Computed values

4H-silicon carbide (P6_3mc, #186), defect pair of an interstitial H atom and a Si-on-C antisite, 4H host, h site of the C sublattice, 0 charge state, spin-1/2, near-Cs symmetry; r²SCAN on HSE06 geometries (remark: this charge is never the stable one); total spin population on the C atoms: 0.23 electrons; total spin population on the H atoms: 0.25 electrons; total spin population on the Si atoms: 0.51 electrons